Simulation summary

According to LDA, SnGeSeTe [R3m] (+2% biaxial strain in the (10-10) plane) has a total energy per atom referenced to zero strain of 4.844 meV/atom and an average in-plane stress (σxx + σyy)/2 (tensile > 0) of 1.543 GPa.
According to r2SCAN+D3(BJ)-ATM+SOC, Cd3 Mg2 Se4 Te1 [Imm2] has a ΔEf of -0.97 eV/atom.
At the BEEF-vdW level, TiW2TaC4 [P2/m] shows a N(E) within ~0.2 eV of EF of 0.365 states/eV per atom.
At the r2SCAN level, Cl1 Nd1 O4 Sb2 [P4/mmm] shows a total magnetic moment per atom of 0.38 μB per atom.